First-principles data

* beta-Si3N4, H–Mg complex (H(i)–Mg(Si)), q = -1: r²SCAN (remark: such values missed their lab check) initial-state N 1s binding-energy shift from the perfect crystal (one atom 1.2 Å from the defect's centre) -0.12 eV, initial-state N 1s binding-energy shift from the perfect crystal (one atom 2.0 Å from the defect's centre) -2.09 eV, initial-state N 1s binding-energy shift from the perfect crystal (one atom 2.3 Å from the defect's centre) -2.09 eV, initial-state Si 2p binding-energy shift from the perfect crystal (one atom 2.5 Å from the defect's centre, the lower in value of 2 sorts there) -0.92 eV, initial-state Si 2p binding-energy shift from the perfect crystal (mean over 2 atoms 2.5 Å from the defect's centre, the higher in value of 2 sorts there) -0.26 eV, initial-state N 1s binding-energy shift from the perfect crystal (one atom 2.5 Å from the defect's centre) -0.01 eV
* clean surface of InGaZnO4 in the amorphous phase, O atom (bonded to C, and to Zn of the surface) of intact adsorbed dicobalt hexacarbonyl tert-butylacetylene, 0.86 nm⁻² coverage: HSE06 ΔSCF on r2SCAN+rVV10 geometries (remark: its lab check passed, but had no case like this; one small patch, and a learned potential made the glass) core-level O 1s binding energy (from the vacuum level of the adsorbate-free surface, calibrated to one measured line) 539.69 eV, core-level O 1s binding-energy shift (relative to the substrate's own line) 3.65 eV
* amorphous SiO2 with 4.1×10¹⁴ OH/cm², Mo(CO)6 adsorbed on a full inhibitor layer of 1,3-dimethylimidazol-2-ylidene (bound by IMe + H* → C5H9N2*; 0.7 per nm²), in-plane cell area 1.45 nm²: rev-vdW-DF2//r2SCAN+rVV10 (remark: not checked against measurements; one patch of a glass that a learned potential made; the slab has a lower form) molecular adsorption energy (negative if bound) -0.52 eV
* zircon-type HfSiO4, F at the O position (F(O)), charge 0, spin 1/2, about Cs symmetry, nucleus: Hf with 8 O at 2.11 to 2.26 Å, 4.82 Å from the atom with the most spin: PBEsol on HSE06 geometries (remark: this charge is never the stable one; the isotropic part lacks core polarization) isotropic ¹⁷⁷Hf hyperfine coupling a 20.4 MHz, axial ¹⁷⁷Hf hyperfine coupling b (A∥ = a + 2b) 1.39 MHz
* bare Co(0001), reaction [C2H5O]* + Ru(EtCp)2 → EtCp* + [C2H5O]Ru(EtCp) (Ru(EtCp)2 = bis(ethylcyclopentadienyl)ruthenium) at a full inhibitor layer of ethanol (bound by EtOH → C2H5O* + ½ H2; 5.4 per nm²), 1.47 nm² cell: r2SCAN+rVV10 (remark: not checked against measurements) reaction energy (from the separated reactants to the adsorbed products) 2.13 eV, reaction energy (from the separated reactants to the separated products) 2.61 eV
* H interstitial defect in amorphous In2O3, 180-atom model no. 5, EF = E_CBM, chemical potential from ½H2: HSE06 (relaxed in HSE06) (remark: a learned potential made the glass; not checked against measurements) formation energy at the most stable site (charge +1) -1.60 eV, formation energy at the most stable site (charge -1, counting only the hydride at -1) 1.09 eV, formation energy at the most stable site (charge -1, as a hydroxyl beside two trapped electrons) 0.26 eV
* monoclinic HfO2, N interstitial (N(i)), charge +2, C1 symmetry, local vibrational mode: the 2nd highest of 2, an asymmetric O-N-O stretch: r²SCAN (remark: its lab check passed, but had no case like this) isotope shift of the harmonic wavenumber (¹⁵N in place of ¹⁴N at the defect's N) -18.6 cm-1
* organosilicate glass (SiCOH) with CH3/Si = 1 (Si22C22O33H66 model), reaction Si-O + NH3 → Si-NH2 + H-O of one molecule with one Si-O bond, transition state of attack on Si bonded to 3 O and 1 C at one representative 1.63 Å bond, displacing O bonded to 2 Si at 148° to that bond: r2SCAN+rVV10 (remark: the glass is a bond-switching model) Bader charge of the attacked Si 3.12 e, Bader charge of the leaving O -1.55 e, Bader charge of the molecule's N -1.49 e, Bader charge of the transferred H 0.56 e
* the gas-phase dissociative electron attachment e⁻ + SiH3(CH2Ph) → SiH3⁻ + CH2Ph: CCSD(T)//ωB97X-D3(BJ) (remark: not checked against measurements) thermochemical threshold energy at 0 K 1.84 eV
* gaseous Sb(NH2)2, name: diamidoantimony: ωB97M-V without VV10//ωB97X-D3(BJ) (remark: not checked against measurements) mean static electronic polarizability 9.56 Å³
* gas-phase DI channel e⁻ + ZrOF2 → 2e⁻ + ZrOF⁺ + F: CCSD(T)//ωB97X-D3(BJ) (remark: not checked against measurements) thermochemical threshold energy at 0 K 13.68 eV
* gaseous Cr(acac)3, name: tris(acetylacetonato)chromium: r2SCAN-D4//ωB97X-D3(BJ) (remark: not checked against measurements; a ground state's spin is unsure) adiabatic ionization energy 7.10 eV, adiabatic electron affinity -0.01 eV, anion vertical detachment energy 1.58 eV